| formula | space group | method | remark | result |
|---|---|---|---|---|
| rhombohedral RaPtBr6 | R-3m, rhombohedral | PBEsol | - | hole effective mass mh* harmonically averaged over directions 1.209 mₑ; isotropic shear modulus μ (Hill approximation) 9.11 GPa; E_VRH 23.66 GPa; elastic tensor component C11 21.62 GPa; elastic tensor component C12 12.63 GPa |
| tetragonal ordered SrS0.25Se0.75 | P4/mmm, tetragonal | HLE16 | - | hole effective mass mh* harmonically averaged over directions 0.685 mₑ |
| YCuHfS4 | Imma | GAM | - | hole effective mass mh* harmonically averaged over directions 0.415 mₑ |
| orthorhombic BiCuHfS4 | Imma, orthorhombic | r2SCAN | - | hole effective mass mh* harmonically averaged over directions 0.626 mₑ |
| hexagonal PbCdSSe | P63mc, hexagonal | SCAN | - | hole effective mass mh* harmonically averaged over directions 0.789 mₑ |
| MgLa2O4 | Imma | PBEsol | doubtful | hole effective mass mh* harmonically averaged over directions 1.431 mₑ |
| trigonal HgZn5Se6 | P3m1, trigonal | r2SCAN+rVV10 | - | hole effective mass mh* harmonically averaged over directions 0.335 mₑ |
| Cs3RbAu2P2 | Pm | PBEsol | - | hole effective mass mh* harmonically averaged over directions 0.905 mₑ; isotropic shear modulus μ (Hill approximation) 6.91 GPa; E_VRH 18.54 GPa; isotropic Poisson ratio (VRH) 0.342; longitudinal sound speed in the polycrystalline material 2.192 km/s |
| orthorhombic Ca2CdO3 | Immm, orthorhombic | PBEsol | - | hole effective mass mh* harmonically averaged over directions 1.100 mₑ; isotropic shear modulus μ (Hill approximation) 66.37 GPa; E_VRH 168.8 GPa; isotropic Poisson ratio (VRH) 0.272; longitudinal sound speed in the polycrystalline material 6.520 km/s |
| monoclinic Mg3Nb2O8 | C2/m, monoclinic | MVS | - | hole effective mass mh* harmonically averaged over directions 2.803 mₑ |
| Ca2Cl3F | Pmn21 | WC | - | hole effective mass mh* harmonically averaged over directions 2.748 mₑ |
| tetragonal KTaN2 | I-42d, tetragonal | PBEsol | - | hole effective mass mh* harmonically averaged over directions 0.944 mₑ; isotropic shear modulus μ (Hill approximation) 28.48 GPa; E_VRH 73.31 GPa; elastic tensor component C11 113.8 GPa; elastic tensor component C12 25.04 GPa |
| monoclinic ordered CsCdBr0.5Cl2.5 | Cm, monoclinic | PBEsol | - | hole effective mass mh* harmonically averaged over directions 2.515 mₑ; isotropic shear modulus μ (Hill approximation) 10.29 GPa; E_VRH 27.28 GPa; isotropic Poisson ratio (VRH) 0.326; longitudinal sound speed in the polycrystalline material 3.052 km/s |
| monoclinic LuScGe2O7 | C2, monoclinic | r2SCAN+rVV10 | - | hole effective mass mh* harmonically averaged over directions 2.319 mₑ |
| monoclinic ordered Mg0.25Cd0.5Hg0.25Se0.25Te0.75 | Cm, monoclinic | PBEsol | - | hole effective mass mh* harmonically averaged over directions 0.170 mₑ; isotropic shear modulus μ (Hill approximation) 12.96 GPa; E_VRH 35.20 GPa; maximum zone-centre phonon frequency ω_max of the modelled cell 266.6 cm-1; energy relative to the composition-weighted average of MgCd3SeTe3 and MgHg3SeTe3 in their Cm forms -0.544 meV/atom; isotropic Poisson ratio (VRH) 0.359 |
| monoclinic ordered In0.5Al0.5P0.5Sb0.5 | Cm, monoclinic | r2SCAN | doubtful | hole effective mass mh* harmonically averaged over directions 0.200 mₑ |
| monoclinic Ca6S5Se | C2/m, monoclinic | BEEF-vdW | - | hole effective mass mh* harmonically averaged over directions 0.530 mₑ |
| trigonal Cs3ClBr2 | P-3m1, trigonal | PBEsol | doubtful | hole effective mass mh* harmonically averaged over directions 1.866 mₑ |
| triclinic CuC2NH2I | P-1, triclinic | LDA | doubtful | hole effective mass mh* harmonically averaged over directions 0.940 mₑ |
| monoclinic Li4H2O2BrCl | Pm, monoclinic | r2SCAN+D3(BJ)-ATM | doubtful | hole effective mass mh* harmonically averaged over directions 0.701 mₑ |
| orthorhombic Sr3CaSO3 | Amm2, orthorhombic | PBEsol | - | hole effective mass mh* harmonically averaged over directions 0.710 mₑ; maximum zone-centre phonon frequency ω_max of the modelled cell 387.5 cm-1 |
| monoclinic ordered Mg0.25Hg0.25Zn0.5Te0.75Se0.25 | Cm, monoclinic | PBEsol | - | hole effective mass mh* harmonically averaged over directions 0.188 mₑ; isotropic shear modulus μ (Hill approximation) 17.72 GPa; E_VRH 47.16 GPa; maximum zone-centre phonon frequency ω_max of the modelled cell 285.5 cm-1; energy relative to the composition-weighted average of MgHgZn2Se4 and MgHgZn2Te4 in their I-42m forms 7.350 meV/atom; isotropic Poisson ratio (VRH) 0.330 |
| Ba3BeN2O | P4/mmm | MS1 | doubtful | hole effective mass mh* harmonically averaged over directions 0.908 mₑ |
| tetragonal SrSe3 | P-421m, tetragonal | GLLB-SC | - | hole effective mass mh* harmonically averaged over directions 1.289 mₑ |
| monoclinic ScYSe3 | P21/m, monoclinic | r2SCAN | - | hole effective mass mh* harmonically averaged over directions 0.568 mₑ |
| trigonal lithium tellurite | P321, trigonal | r2SCAN+D3(BJ) | - | hole effective mass mh* harmonically averaged over directions 2.244 mₑ |
| orthorhombic In2Al2NSb3 | Amm2, orthorhombic | HSE06 | doubtful: the gap is so narrow that the bands may be inverted | hole effective mass mh* harmonically averaged over directions 0.392 mₑ |
| trigonal Si7C5 | P31m, trigonal | PBEsol | - | hole effective mass mh* harmonically averaged over directions 0.587 mₑ; isotropic shear modulus μ (Hill approximation) 143.1 GPa; E_VRH 341.2 GPa; maximum zone-centre phonon frequency ω_max of the modelled cell 800.5 cm-1; ΔH_mix from the P63/mmc end members Si and C -48.35 meV/atom; isotropic Poisson ratio (VRH) 0.192 |
| Cs4Na2AsP | P-6m2 | r2SCAN | - | hole effective mass mh* harmonically averaged over directions 2.659 mₑ |
| trigonal Cd5ZnSe3Te3 | P3m1, trigonal | r2SCAN+D4 | - | hole effective mass mh* harmonically averaged over directions 0.281 mₑ |
| monoclinic AgSbO2 | C2/c, monoclinic | r2SCAN | - | hole effective mass mh* harmonically averaged over directions 1.265 mₑ |
| Fr2KH3 | I4/mmm | PBEsol | - | hole effective mass mh* harmonically averaged over directions 0.648 mₑ; isotropic shear modulus μ (Hill approximation) 8.47 GPa; E_VRH 19.93 GPa; elastic tensor component C11 20.10 GPa; elastic tensor component C12 7.42 GPa |